| formula | space group | case | functional | result |
|---|---|---|---|---|
| 8H-SiC | - | (0001) in-plane biaxial strain of +2% | GFN1-xTB (tight binding) | total energy per atom referenced to zero strain 13.35 meV per atom; direction-averaged in-plane stress σip (positive for tension) 9.178 GPa |
| monoclinic TiO | - | (001) plane strained biaxially by +2%, remaining dimensions unchanged | SevenNet-l3i5 (machine-learned potential) | total energy per atom referenced to zero strain 9.101 meV per atom; direction-averaged in-plane stress σip (positive for tension) 6.610 GPa |
| ordered In0.25Ga0.75As0.75Sb0.25 | #8 | +1.5% axial strain in the [001] direction | PBEsol | total energy per atom referenced to zero strain 1.502 meV per atom; uniaxial stress (tension positive) 1.319 GPa |
| LuLaO3 | #156 | +2% [0001] uniaxial strain, lateral dimensions fixed | SevenNet-l3i5 (machine-learned potential) | total energy per atom referenced to zero strain 2.448 meV per atom; uniaxial stress (tension positive) 2.594 GPa |
| BaAgAs | P63/mmc | +1.5% biaxial strain in the (10-10) plane | r2SCAN | total energy per atom referenced to zero strain 3.568 meV per atom; direction-averaged in-plane stress σip (positive for tension) 1.424 GPa |
| InAlO3 | R32 | +1.5% uniaxial strain along [0001] | PBEsol | total energy per atom referenced to zero strain 1.715 meV per atom; uniaxial stress (tension positive) 3.599 GPa |
| SnCuO2 | - | two-dimensional structure, uniaxial Δa/a0 = +1%, with a the shortest lattice vector | PBE+D3(BJ)+U | total energy per atom referenced to zero strain 0.489 meV per atom; in-plane uniaxial stress (+ tensile, − compressive) 0.507 N/m |
| AlGaO3 | #148 | (10-10) in-plane biaxial strain of -2.4% | MACE-MPA-0 (machine-learned potential) | total energy per atom referenced to zero strain 13.90 meV per atom; direction-averaged in-plane stress σip (positive for tension) -10.12 GPa |